Calculated properties

Compound  Space group  Method  Result
cubic Na3SbSe4  I-43m  HSE  theoretical energy gap 2.08 eV
Al2GdCeO6  Pmc2_1, no. 26  GGA-PBE  formation energy from the elements -3.20 eV atom⁻¹
Zr4H3  I41/amd  r²SCAN  cell volume per atom 14.7 Å3/atom
Mo3VO6  R3, no. 146  r²SCAN  density 6.80 g/cm3; E_hull (compound itself excluded from the hull) 73 meV atom⁻¹; crystal binding energy relative to isolated atoms 5.88 eV atom⁻¹; Fermi-level density of states 0.06 per eV per atom
Ag3O4  Pm-3n  GGA-PBE  net spin moment 0.00 Bohr magnetons per atom
RuCa2O3Br  Cmcm, no. 63  r2SCAN+rVV10  formation energy from the elements -2.22 eV atom⁻¹
CuKF4  Cmc2_1, no. 36  HSE06+D3  cell volume per atom 13.8 Å3/atom
AlGaGd  P6_3/mmc, no. 194  GGA-PBE  formation energy from the elements -0.58 eV atom⁻¹
HgTl2SiSe4  I-42m, no. 121  HSE  theoretical energy gap 1.32 eV
ScFeF6  Imma, no. 74  r2SCAN+U  formation energy from the elements -3.43 eV atom⁻¹
OsFeSr2O6  P4/m, no. 83  r2SCAN+U  formation energy from the elements -2.28 eV atom⁻¹
RbAs2F7  C2/m, no. 12  r²SCAN  theoretical energy gap 5.25 eV